| Formula | Symmetry | System | Functional | Remark | Theoretical band gap [eV] | lab value |
|---|---|---|---|---|---|---|
| stannite Cu2ZnSiTe4 | I-42m | -1.5% uniaxial strain along [110] | B3LYP | doubtful: the k-points may have missed a band edge, or a crossing of bands | 1.25 | unstrained Cu2ZnSiTe4 (stannite, I-42m): band gap 1.47 eV (300 K, direct) |
| BaCaCdAg | No. 38 | - | DFT-HSE06 | - | 0.00 | - |
| Co$_{2}$AlGe$_{2}$ | No. 164 | biaxial ε$_{∥}$ = -1%, (0001) plane | WC | - | 0.00 | - |
| Al5NP4 | I-4 | - | DFT-HSE06 | - | 2.20 | - |
| Hf$_{2}$RuTiO$_{8}$ | No. 65 | lattice fixed to that of Hf$_{2}$ZrTiO$_{8}$ | DFT-HSE06 | - | 1.92 | - |
| V2Sn | I4/mmm | at 6 GPa | DFT-HSE06 | - | 0.00 | - |
| SrHOI | P63mc | - | DD-r²SCANH | - | 5.95 | - |
| Mg$_{3}$Hf$_{2}$TiIr$_{3}$Al$_{3}$ | No. 44 | +1.5% (001) biaxial strain, out-of-plane dimension fixed | DFT-HSE06 | - | 1.43 | - |
| Mo$_{4}$Se$_{3}$ | No. 166 | lattice fixed to that of Bi$_{4}$Se$_{3}$ | DFT-HSE06 | - | 0.00 | - |
| Si$_{2}$C | No. 119 | - | SG4 | - | 0.00 | - |
| Pb$_{3}$Cd$_{2}$S$_{5}$ | No. 166 | - | DFT-HSE06 | - | 1.47 | - |
| Ag2PtCuAl2 | C2 | on the lattice of Ir2PtCuAl2 | HSE03+SOC | - | 0.00 | - |
| ordered Hf$_{0.5}$Zr$_{0.5}$SeTe | No. 164 | biaxial ε$_{∥}$ = -1%, (0001) plane | HSE12 | - | 0.00 | - |
| Ge$_{3}$Si$_{2}$C | No. 156 | biaxial ε$_{∥}$ = +1.6%, (11$\bar{2}$0) plane | SG4 | - | 0.00 | - |
| SrPdAg$_{4}$ | No. 216 | - | BLYP | - | 0.00 | - |
| HfNb$_{2}$O$_{7}$ | No. 205 | at p = 6 GPa | TPSSh | - | 5.20 | - |
| Zr3Hf2AlC2 | P3m1 | - | HSE03+SOC | - | 0.00 | - |
| Ti$_{2}$AlSb$_{3}$ | No. 115 | - | HISS | - | 0.00 | - |
| Ta2ZnAl | Amm2 | +3% biaxial strain in the (001) plane | HSEsol | - | 0.00 | - |
| FeAu$_{2}$Rh | No. 119 | at p = 4 GPa | rev-vdW-DF2 | - | 0.00 | - |
| MgSnO3 | Cmcm | - | RS-DDH | - | 4.60 | MgSnO3 (phase not stated): optical gap 3.38 eV (film, direct allowed, spray-deposited from 1:1 Mg:Sn solution, annealed at 500 C, Tauc plot) |
| PdAuZn | No. 107 | biaxial ε$_{∥}$ = +0.75%, (001) plane | DFT-HSE06 | - | 0.00 | - |
| ZrSn2S3Se3 | R3 | - | HISS | - | 1.38 | - |
| HfRuCoAl | No. 216 | - | DFT-HSE06 | doubtful | 0.57 | - |